1. VTe4 (P4/mcc), (100) surface, top layer Te, then Te and V, from the bulk band edges: r2SCAN+rVV10 VBM depth below vacuum 4.7 eV
2. zinc-blende InP (F-43m), Mg–Be defect pair (MgIn–BeIn): r2SCAN binding energy (Be_In^-1 + Mg_In^-1 ⇌ (Be_In–Mg_In)^-2, positive if bound) -0.29 eV
3. BaCa6O17P4 (R-3m), (11-20) surface, top layer 2 Ca, then 4 O: r2SCAN surface relaxation Δz of the outer Ca atoms (relative to the slab center, outward positive) -0.34 angstrom
4. FeLa3SiS7 (P63), (11-20) surface, top layer La, then La and S, from the bulk band edges: HSE06 VBM depth below vacuum 2.9 eV
5. corundum (Al2O3), Cu–C defect pair (Cu_i–C_O): HSE06 (remark: C_O–Cu_i(+7) may not be converged; the host may rearrange around C_O–Cu_i(+7); a level of C_O–Cu_i may be missing) total magnetisation (charge state +7) 0 Bohr magnetons
6. ordered Ga0.25Al0.75As (P-43m), Eu dopant on a Ga site (EuGa): r2SCAN with HSE06 band edges unpaired-spin count for q = 0 6, unpaired-spin count for q = -1 7
7. monoclinic HfO2 (P21/c), Zr on Hf's site next to interstitial Cu: HSE06 (remark: shallow levels aren't counted) highest stable charge state q_max 3 e, lowest stable charge state q_min -1 e
8. Bi3AsTe3 (P21/m): r2SCAN+rVV10 nearest-neighbour Bi–As distance 2.87 angstrom, nearest-neighbour Bi–Te distance 2.95 angstrom
9. ordered AgAlSe0.5S1.5 (C2), Ag vacancy (VAg), at the chemical potential limit most favorable to the defect: r2SCAN with HSE06 band edges (remark: further charges may be stable) defect formation enthalpy with the Fermi energy at midgap 0.06 eV
10. ullmannite-type IrBiSe: r2SCAN with HSE06 band edges p-type Fermi-level pinning energy relative to the valence band maximum -0.35 eV, n-type doping limit (E_CBM − EF) -0.23 eV
11. Al3O3N (Pnma), (110) surface, top layer half a layer of Al, then Al2O3N and Al: r2SCAN surface energy σ 1.6 J/m2
12. SrO2H2 (Pnma), hole trapped by its own lattice distortion: r2SCAN self-trapping energy 1.03 eV, energy level above the valence band maximum 2.77 eV, energy cost of the lattice distortion 1.74 eV, hopping energy barrier E_hop 0.35 eV
13. wurtzite-stannite HgCu2SiSe4, neutral Cu vacancy (VCu), μ_Cu at the Cu-rich limit: r2SCAN unrelaxed defect formation energy 0.31 eV
14. 2H-WSe2 (P63/mmc), B dopant on a Se site (BSe), at the chemical potential limit most favorable to the defect: r2SCAN+rVV10 with HSE06 band edges defect formation enthalpy with the Fermi energy at midgap 2.67 eV
15. ordered Mg0.5Hg0.25Cd0.25Se (I-42m), (001) surface, top layer Hg (out of HgCd), then 2 Se, from the bulk band edges: HSE06 VBM depth below vacuum 6.3 eV
16. FeMnSi2O6 (C2/c), (010) surface, top layer half a layer of Fe, then 2 O: r2SCAN+U atom-projected moment m of the Fe atoms closest to the surface 3.18 Bohr magnetons, atom-projected moment m of the Mn atoms closest to the surface 4.00 Bohr magnetons
17. Ca2Si5N8 (Cc), Ca_Si–Si_Ca double antisite, charge: 0: r2SCAN (remark: ends as another defect, in which an exchanged atom lies far from the site that it was given) formation energy of a close antisite pair 2.86 eV
18. YFe2Ge2 (I4/mmm), (001) surface, ending in half a plane of Y over Ge: r2SCAN electron work function 3.0 eV
19. Zn2Ca6O (P21/c), (010) surface, top layer Ca, then Ca and Zn: r2SCAN surface relaxation Δz of the outer Ca atoms (relative to the slab center, outward positive) -0.30 angstrom
20. ordered CuAlTe0.5S1.5 (C2), (11-1) surface, top layer CuAlTeS, then Al, from the bulk band edges: HSE06 electron affinity 3.7 eV
21. SmSr2SbO6 (P21/c), Li dopant on a Sr site (LiSr): r2SCAN with HSE06 band edges emission bandwidth at 300 K for electron capture by a center of charge 0 0.70 eV
22. SbAs3Se6 (P21/m), As-on-Sb antisite defect (AsSb): r2SCAN+rVV10 with HSE06 band edges (remark: further charges may be stable) charge-state transition level (0/-2) referenced to the VBM 0.88 eV, charge-state transition level (0/-2) under the CBM 0.07 eV
23. C12H6Li2O4 (P21/c), Cl on O's site, site 4e at 0.08 0.04 0.69: HSE06 (remark: further charges may be stable) charge-state transition level (+1/0) referenced to the VBM 1.92 eV, charge-state transition level (+1/0) under the CBM 1.35 eV
24. BaLa2Sc2O7 (P42/mnm), F on O's site, site 8j at 0.3 0.3 0.29: r2SCAN with HSE06 band edges (remark: further charges may be stable) charge-state transition level (+1/-1) referenced to the VBM 4.75 eV, charge-state transition level (+1/-1) under the CBM 0.58 eV